First-principles data

Crystal & Space group & Case & Theory & Remark & Result \\
\hline
monoclinic ZrO2 & P21/c & Te on O's site, charge 0, on the O site with 3 Zr at 2.05 to 2.16 Å & r²SCAN & - & Bader charge of O (mean over 3 atoms 3.0 Å from the defect's centre) -1.34 e; Bader charge of O (one atom 3.1 Å from the defect's centre) -1.31 e; Bader charge of O (one atom 3.2 Å from the defect's centre) -1.31 e; Bader charge of Zr (one atom 3.2 Å from the defect's centre) 2.65 e; Bader charge of Zr (one atom 3.4 Å from the defect's centre) 2.65 e; Bader charge of O (one atom 4.2 Å from the defect's centre) -1.35 e \\
one oxygen atom introduced into the amorphous TaC structure & - & in one cell, at the most stable site, with nearby atoms Ta 1.98, Ta 2.12, Ta 2.25 Å away & r²SCAN & a most stable site has a host atom moved to another place, and a lower one may have been missed; a learned potential made the glass & Bader charge of O -1.33 e; rough partial volume of O 4.3 Å³; largest displacement of a host atom (one of C) 2.70 Å \\
hydroxylated monoclinic HfO$_{2}$($\bar{1}$11) surface (2.3 terminal OH/nm², 2.3 bridging OH/nm²) & - & surface O atom (bonded to 3 Hf, and to Mo of the adsorbate; 1.0 Å below the adsorbate-free surface's top heavy atom) beside the adsorbed product of the step O-H* + MoCl5 → O-MoCl4* + HCl, coverage 0.76 per nm² & r²SCAN on r²SCAN+rVV10 geometries & the product may have lower forms & Bader charge of O (ground state) -1.31 e; Bader charge of O (with the core hole, counting its charge) -0.83 e \\
(101) surface of α-cristobalite SiO$_{2}$ bearing 2.4 trimethylsiloxy and 2.4 OH groups per square nanometer & - & O atom (in a molecule with no bond to the surface; bonded to C; accepting 2 H bonds from O) of intact adsorbed acetylacetone (enol), coverage 0.61 per nm² & r²SCAN on r²SCAN+rVV10 geometries & one of several forms of this termination; at best metastable, as a reacted form is lower & Bader charge of O (ground state) -1.21 e; Bader charge of O (with the core hole, counting its charge) -0.73 e; adsorbate's gain of Bader electrons with the core hole (which overstates the charge transfer) 0.10 \\
monoclinic ordered Hf$_{0.5}$Zr$_{0.5}$O$_{2}$ & Pc & Zr vacancy defect neighboring the H interstitial, polar orthorhombic phase, Hf and Zr in alternate (001) planes, charge -3 & r²SCAN & - & Bader charge of O (one atom 3.1 Å from the defect's centre) -1.32 e; Bader charge of Hf (one atom 3.2 Å from the defect's centre) 2.65 e; Bader charge of O (one atom 3.3 Å from the defect's centre) -1.32 e; Bader charge of Zr (one atom 3.3 Å from the defect's centre) 2.66 e; Bader charge of O (one atom 3.4 Å from the defect's centre) -1.33 e; Bader charge of Hf (one atom 3.4 Å from the defect's centre) 2.65 e \\
InGaZnO4 & P2/m & N on O's site next to a vacancy of O, Ga and Zn ordered in rows, charge +1, on the O site with 2 Ga at 1.88 to 2.15 Å and 2 Zn at 1.97 Å & r²SCAN & - & Bader charge of O (one atom 3.1 Å from the defect's centre) -1.30 e; Bader charge of O (one atom 3.5 Å from the defect's centre) -1.31 e; Bader charge of O (mean over 2 atoms 3.9 Å from the defect's centre) -1.27 e; Bader charge of O (one atom 4.3 Å from the defect's centre) -1.28 e \\
a-Al$_{2}$O$_{3}$ (7.2 OH/nm²) & - & surface O atom (bonded to 3 Al; accepting an H bond from O; 2.9 Å below the adsorbate-free surface's top heavy atom) beside intact adsorbed SiHCl3, coverage 0.90 per nm² & r²SCAN on r²SCAN+rVV10 geometries & one small patch, and a learned potential made the glass; the surface is metastable, as it has a lower form; at best metastable, as a reacted form is lower; a bond of the surface opens & Bader charge of O (ground state) -1.63 e; Bader charge of O (with the core hole, counting its charge) -0.94 e \\
TiN(001)/amorphous HfO$_{2}$/TiN(001) with an excess of 5.2 O atoms nm⁻² & - & O atom (bonded to 5 Ti at 2.05 to 2.23 Å; 0.1 Å from the defect's centre; in the electrode's outer plane) at an N vacancy (in the electrode's outer plane) in a stack & r²SCAN & one small model of the interface; the stack has a lower, rebuilt form; atoms move off their sites & Bader charge of O (ground state) -1.39 e \\
Ru(0001) fully covered with fcc-site H & - & O atom (bonded to 3 Ru of the surface; accepting an H bond from O) of reacted O3 (split into H2O2 (with H2 from the slab, on Ru) and O (on Ru)), coverage 0.99 per nm² & r²SCAN on r²SCAN+rVV10 geometries & other products may be lower & Bader charge of O (ground state) -0.88 e; Bader charge of O (with the core hole, counting its charge) -0.67 e; adsorbate's gain of Bader electrons with the core hole (which overstates the charge transfer) 0.80 \\
bare, unpassivated (001) surface of the C54 polymorph of TiSi$_{2}$ & - & O atom (bonded to H and C, and to Ti of the surface) of intact adsorbed acetylacetone (enol), coverage 0.64 per nm² & r²SCAN on r²SCAN+rVV10 geometries & the thin slab distorts; the surface is metastable, as it has a lower form & Bader charge of O (ground state) -1.17 e; Bader charge of O (with the core hole, counting its charge) -0.78 e; adsorbate's gain of Bader electrons with the core hole (which overstates the charge transfer) 0.48 \\
half-monolayer (2×1) phase of O in triply coordinated sites on Mo(110) & - & surface O atom (bonded to 3 Mo, and to Al of the adsorbate; 0.2 Å above the adsorbate-free surface's top heavy atom) beside intact adsorbed AlCl3, coverage 0.89 per nm² & r²SCAN on r²SCAN+rVV10 geometries & at best metastable, as a reacted form is lower & Bader charge of O (ground state) -1.37 e; Bader charge of O (with the core hole, counting its charge) -0.89 e \\
clean Cu(111) & - & O atom (in O3Ru; bonded to Ru, and to 3 Cu of the surface; one of 2 alike) of the adsorbed product of the step RuO4 → RuO3* + O*, coverage 1.14 per nm² & r²SCAN on r²SCAN+rVV10 geometries & the product may have lower forms & Bader charge of O (ground state) -0.96 e; Bader charge of O (with the core hole, counting its charge) -0.70 e; adsorbate's gain of Bader electrons with the core hole (which overstates the charge transfer) 0.83 \\
Si(100)-2×1 surface saturated with H–Si–Si–OH dimers, all oriented the same way within a row & - & O atom (in C5H2F6O2; bonded to C, and to Si of the surface; accepting an H bond from O) of reacted hexafluoroacetylacetone (enol) (inserted into a surface Si-Si bond), coverage 0.85 per nm² & r²SCAN on r²SCAN+rVV10 geometries & other products may be lower & Bader charge of O (ground state) -1.39 e; Bader charge of O (with the core hole, counting its charge) -0.82 e; adsorbate's gain of Bader electrons with the core hole (which overstates the charge transfer) 0.28 \\
β-Ga2O3 & C2/m & Sb on Ga's site, charge 0, on the Ga site with 6 O at 1.94 to 2.07 Å, atom: O with 2 Ga at 1.82 Å and 1 Sb at 2.15 Å, 2.1 Å from the defect & r²SCAN & - & Bader charge of O (ground state) -1.32 e; change in the Bader charge of O (from the perfect crystal) -0.02 e \\
clean NiSi(010) surface (indexed in Pnma with b as the shortest axis) & - & O atom (in CO; bonded to C) of reacted Ni(CO)4 (split into C3NiO3 (on Ni and Si) and CO (on Ni)), coverage 0.89 per nm² & r²SCAN on r²SCAN+rVV10 geometries & the thin slab distorts; the surface is metastable, as it has a lower form; other products may be lower & Bader charge of O (ground state) -1.14 e; Bader charge of O (with the core hole, counting its charge) -0.72 e; adsorbate's gain of Bader electrons with the core hole (which overstates the charge transfer) 0.98 \\
clean Al(111) & - & O atom (bonded to C, and to Al of the surface; accepting an H bond from O) of intact adsorbed acetylacetone (enol), coverage 0.91 per nm² & r²SCAN on r²SCAN+rVV10 geometries & - & Bader charge of O (ground state) -1.41 e; Bader charge of O (with the core hole, counting its charge) -0.84 e; adsorbate's gain of Bader electrons with the core hole (which overstates the charge transfer) 0.39 \\
hydroxylated hexagonal La2O3(0001), with 10.0 OH per nm² & - & O atom (in CH3O3S; bonded to S, and to 2 La of the surface; accepting an H bond from O) of the adsorbed product of the step OH* + MeSO3H → O3SMe* + H2O, coverage 0.83 per nm² & r²SCAN on r²SCAN+rVV10 geometries & one of several forms of this termination; the surface is metastable, as it has a lower form; the product may have lower forms & Bader charge of O (ground state) -1.41 e \\
cubic Y$_{2}$O$_{3}$ & Ia$\bar{3}$ & substitutional Ge impurity at the Y site, charge +1, on the Y site with 6 O at 2.25 to 2.33 Å, atom: O with 3 Y at 2.16 to 2.18 Å and 1 Ge at 2.79 Å, 2.8 Å from the defect & r²SCAN & - & Bader charge of O (ground state) -1.43 e; change in the Bader charge of O (from the perfect crystal) 0.04 e \\
an extra O atom in amorphous Ti35Si22N43 & - & in one cell, at the most stable site, with nearby atoms Si 1.71, Ti 2.09, Ti 2.14, Ti 2.17, Ti 2.30 Å away & r²SCAN & a most stable site has a host atom moved to another place, and a lower one may have been missed; a learned potential made the glass & Bader charge of O -1.53 e; rough partial volume of O 4.5 Å³; largest displacement of a host atom (one of N) 3.19 Å \\
Mg1 O1 & - & substitutional Al impurity at the Mg site neighboring the H interstitial, charge 0, atom: O with 1 Al at 1.79 Å and 4 Mg at 2.00 to 2.26 Å, 1.8 Å from the defect & r²SCAN & - & Bader charge of O (ground state) -1.67 e; change in the Bader charge of O (from the perfect crystal) 0.00 e \\
AlN(10$\bar{1}$0) with one OH adsorbed at each top-layer Al site and one H at each top-layer N site & - & surface O atom (bonded to H and Al, and to Hf of the adsorbate; donating an H bond to O; level with the adsorbate-free surface's top heavy atom; one of 2 alike) beside intact adsorbed HfCl4, coverage 1.08 per nm² & r²SCAN on r²SCAN+rVV10 geometries & the surface is metastable, as it has a lower form & Bader charge of O (ground state) -1.49 e; Bader charge of O (with the core hole, counting its charge) -0.90 e \\